Computed values

MgAu2Ga (space group P63/mmc), (10-11) surface, another cut by r2SCAN -> specific surface energy 0.98 J m⁻²